Simulation summary

HSE06-D3//r²SCAN+rVV10 run on PhSH adsorbed on amorphous SiO2 with 2.1 OSiMe3 and 2.1 OH per nm², intact molecule, surface coverage 0.69 nm^-2 (remark: not checked against measurements; one small patch, and a learned potential made the glass) finished: E_slab+ads − E_slab − E_ads,free = -0.73 eV
RPBE-D3//r²SCAN+rVV10 run on RuCp2 adsorbed on Si(111), with one CH3 on each top Si atom, coverage 0.87 per nm², intact (remark: not checked against measurements) finished: E_slab+ads − E_slab − E_ads,free = -0.38 eV